First-principles data

| Crystal | Space group | Case | Theory | Signed HSE06+SOC energy gap of the underlying bands (negative = overlap) [eV] |
|---|---|---|---|---|
| MgCd2S3 | Cmc21, No. 36 | - | r2SCAN's bands fitted to HSE06's (with spin-orbit coupling) | 2.92 |
| perovskite SrBiO3 | - | temperature: 900, bands: hse06, doping: 19 | r2SCAN's bands fitted to HSE06's (with spin-orbit coupling) | 1.23 |